Calculations on CCHC(O)CHCC* → CCCHCO* + CHC* on Mo(110) with r²SCAN+rVV10//rev-vdW-DF2 (remark: the same calculation in rev-vdW-DF2 missed its lab check) yield an activation barrier from the adsorbed reactant of 1.11 eV.
With RPBE//rev-vdW-DF2, we obtain for the reaction H2* → 2 H* on Ru(0001) precovered with 2.0 tmm per nm² (1.02 nm² cell, tmm: trimethylenemethane) an activation barrier from the adsorbed reactant of 0.01 eV, a reverse activation barrier from the separately adsorbed products of 0.74 eV, an energy of the transition state relative to the gas-phase reactant of -0.18 eV and an energy of the transition state less that on the clean surface, both relative to the gas of 0.06 eV.
Calculations on the H-transfer step from adsorbed CH2CH to the Rh(211) surface, CH2CH* → C2H2* + H* with RPBE//rev-vdW-DF2 yield an activation barrier from the adsorbed reactant of 0.71 eV.